First-principles data

r2SCAN+rVV10 run on Ru(0001) surface with a 1/4 ML p(2×2) oxygen adlayer in hcp hollow sites, surface Ru atom (bonded to H, O and 9 Ru, and to O of the adsorbate; 1.1 Å below the adsorbate-free surface's top heavy atom) beside the adsorbed product of the step MeOH → OMe* + H* (MeOH dissociates at a bond to H), areal coverage of 0.99 per square nanometer (remark: the product may have lower forms) finished: length of the Ru–H bond = 1.86 Å, length of the Ru–O bond = 2.04 Å, d_min(Ru–Ru) = 2.59 Å, longest Ru–Ru bond length = 2.84 Å, Ru(surface)-O(adsorbate) bond distance = 2.13 Å